DFT results

According to r²SCAN, a pair made of sodium in an interstitial position and boron substituting for silicon in α-quartz SiO2 (charge 0, C1 symmetry, local vibrational mode: the 2nd highest of 3, in a phonon gap) has an inclination to the c axis of the motion of the boron atom in the defect of 38 degrees.

At the r²SCAN level, a pair made of a native nitrogen interstitial and hydrogen in an interstitial position in wurtzite GaN (charge 0, C1 symmetry, local vibrational mode: the 7th highest of 8, in a phonon gap) shows an inclination to the c axis of the motion of the nitrogen atom in the defect of 72 degrees.